{"formula": "TiN/HfO2 (2.1 nm)/SiO2 (0.5 nm) gate stack with 1 N in the oxygen plane, 4 Hf in the contact plane and 2 vacancies in the second plane", "xc": "VASP (PBE)", "gate threshold voltage [V]": -0.219, "log10 gate leakage [A/cm²]": -1.80, "2D carrier density in the channel [10¹²/cm²]": 17.0, "metal gate EWF [eV]": 3.98}
{"formula": "TiC/HfO2 (3 nm)/SiO2 (0.7 nm) gate stack with 3 vacancies in the oxygen plane, 4 vacancies in the contact plane and 2 O in the second plane", "xc": "drift-diffusion with the PBEsol/HSE06 barrier", "gate threshold voltage [V]": 0.487, "2D carrier density in the channel [10¹²/cm²]": 2.36}